formula, symmetry, method, E_form [eV per atom]
Rb3BO3 (rubidium orthoborate), "R-3c, no. 167", PBE, -1.81
SrMgAg2, Fm-3m, PBE, -0.20